First-principles data

According to r2SCAN+rVV10, the 119Sn Mössbauer effect in ReSnO4Cl in Pmn21 has a Sn Mössbauer shift δ (w.r.t. CaSnO3 or SnO2) of 3.92 mm/s, a Mössbauer quadrupole splitting of tin of 1.12 mm/s, a principal EFG component Vzz at the Sn site of -13.2 ×10²¹ V/m² and an EFG asymmetry (Sn) of 0.40.

According to r2SCAN+rVV10, C14H18Br4GeN2 in C2/m has a CBM effective mass of 1.40 m_e.

According to DFT-HSE06, Ba5(PO4)3F (barium fluoride phosphate) in P63/m has a calculated direct gap Eg^dir of 6.95 eV and a calculated SOC-corrected band gap of 6.92 eV.

At the DFT-r2SCAN level, BiPd2LaSb in P4/nmm shows a ρλ figure of merit along the worst transport axis of 28.8 ×10⁻¹⁶ Ω m².